{"formula": "Cu₂CdSnTe₄", "sg": "I-42m, tetragonal", "case": "at 1.5 GPa", "xc": "DFT-LDA", "V/N [Å^3/atom]": 28.3}
{"formula": "W₄S₃Se₄Te", "sg": "Cm, monoclinic", "case": "-0.8% uniaxial strain along [010]", "xc": "r²SCAN+D3(BJ)", "V/N [Å^3/atom]": 20.2}
{"formula": "LiMgN", "sg": "Pnma", "xc": "PET-MAD-S 1.6 (machine-learned potential)", "V/N [Å^3/atom]": 10.2}
{"formula": "WSSe", "sg": "P-6m2, hexagonal", "case": "+0.8% biaxial strain in the (0001) plane", "xc": "GFN1-xTB (tight binding)", "V/N [Å^3/atom]": 18.1}